Simulation summary

Task: estimate the harmonic transition-state theory on RPBE//rev-vdW-DF2 result for the reaction Ru(EtCp)(dmpd)* + H* → Ru(EtCp)* + Hdmpd* on Ru(0001) precovered with 5.0 H per nm² (1.59 nm² cell, Hdmpd: 2,4-dimethyl-1,3-pentadiene, dmpd: 2,4-dimethylpentadienyl) (remark: the barrier may be too high, as the path starts above the reactants' lowest state; the search may have missed a lower arrangement of the layer; the barrier may be too low, as DFT didn't follow the whole path; DFT didn't follow the whole path; may be too fast, as any rise to the separated fragments isn't counted).
Answer: log10 of the forward rate constant in s⁻¹ (200 °C, per site at unit coverages) -4.6, log10 of the forward rate constant in s⁻¹ (300 °C, per site at unit coverages) -1.5 and log10 of the forward rate constant in s⁻¹ (400 °C, per site at unit coverages) 0.7

Q: What does harmonic transition-state theory on RPBE//rev-vdW-DF2 give for the surface reaction MoO2(C2H5)Cl_ads → MoO2(C2H4)Cl_ads + H_ads on single-crystal Mo(110)?
A: The log10 of the forward rate constant in s⁻¹ (200 °C) is 5.2, the log10 of the forward rate constant in s⁻¹ (300 °C) is 6.5, the log10 of the forward rate constant in s⁻¹ (400 °C) is 7.5 and the log10 of the backward rate constant in s⁻¹ (300 °C, per site at unit coverages) is 2.6.

Task: estimate the harmonic transition-state theory on r2SCAN+rVV10//rev-vdW-DF2 result for the reaction SiBrCl2* → SiBrCl* + Cl* on Si-terminated tetragonal MoSi2(112) (remark: the same calculation in rev-vdW-DF2 missed its lab check on barriers; the saddle is mainly another motion than the bond's breaking).
Answer: log10 of the forward rate constant in s⁻¹ (200 °C) 9.7, log10 of the forward rate constant in s⁻¹ (300 °C) 10.1, log10 of the forward rate constant in s⁻¹ (400 °C) 10.4 and log10 of the backward rate constant in s⁻¹ (300 °C, per site at unit coverages) 6.7

Q: What does harmonic transition-state theory on rev-vdW-DF2 give for the surface reaction HN(CH3)2_ads → CH3NHCH2_ads + H_ads on single-crystal Rh(111) (remark: this method missed its lab check on barriers)?
A: The log10 of the forward rate constant in s⁻¹ (200 °C) is 6.5, the log10 of the forward rate constant in s⁻¹ (300 °C) is 7.6, the log10 of the forward rate constant in s⁻¹ (400 °C) is 8.4, the log10 of the backward rate constant in s⁻¹ (300 °C, per site at unit coverages) is 5.6 and the log10 of the reaction probability per collision from the gas (300 °C) is 0.0.

Task: estimate the harmonic transition-state theory on r2SCAN+rVV10//rev-vdW-DF2 result for the reaction HCl* → Cl* + H* on Si-terminated C54-TiSi2(111) precovered with 10.3 Cl per nm² (1.36 nm² cell) (remark: the same calculation in rev-vdW-DF2 missed its lab check on clean surfaces' barriers; the surface itself rearranges; the layer rearranges into a lower form than its reference; an adsorbed state may be short-lived; the layer has a lower arrangement that the search missed; counts from the reactant's rearranged layer; may include a further rebuilding of the surface; the saddle is mainly another motion than the bond's breaking).
Answer: log10 of the forward rate constant in s⁻¹ (200 °C) 4.7, log10 of the forward rate constant in s⁻¹ (300 °C) 5.9, log10 of the forward rate constant in s⁻¹ (400 °C) 6.7 and log10 of the backward rate constant in s⁻¹ (300 °C, per site at unit coverages) 0.1

Task: estimate the harmonic transition-state theory on r2SCAN+rVV10//rev-vdW-DF2 result for the reaction (Cp)* + O* → cyclo[CCHCHCHCH]* + OH* on Ir(211) (remark: the same calculation in rev-vdW-DF2 missed its lab check on barriers).
Answer: log10 of the forward rate constant in s⁻¹ (200 °C, per site at unit coverages) -4.3, log10 of the forward rate constant in s⁻¹ (300 °C, per site at unit coverages) -1.2, log10 of the forward rate constant in s⁻¹ (400 °C, per site at unit coverages) 1.0 and log10 of the backward rate constant in s⁻¹ (300 °C, per site at unit coverages) 0.1